{"formula": "I adsorbed as a single atom on NiSi(111) with Ni/Si termination and 7.8 Ni per nm² preadsorbed", "case": "1.16 nm² surface supercell", "xc": "rev-vdW-DF2", "closest I(ads)–Ni(surf) contact [Å]": 2.53}